First-principles data

* antipolar orthorhombic Pbca Hf0.5Zr0.5O2 with cation fractions of 3.12% calcium and 3.12% tungsten, fully relaxed Hf15Zr15CaWO64 supercell, one special quasi-random structure: r2SCAN+rVV10 ECN of Ca 6.8, mean bond length around Ca 2.301 angstrom, ECN of Hf 6.8, mean bond length around Hf 2.134 angstrom, ECN of Zr 6.7, mean bond length around Zr 2.144 angstrom